DFT results

Formula; Space group; Functional; Spectral reflectance R(λ) at 450 nm [%]; Spectral reflectance R(λ) at 550 nm [%]; Spectral reflectance R(λ) at 633 nm [%]; Spectral reflectance R(λ) at 650 nm [%]
Mg₈In₂Sn; C2/m, No. 12; DFT (r2SCAN); 84; 83; 83; 83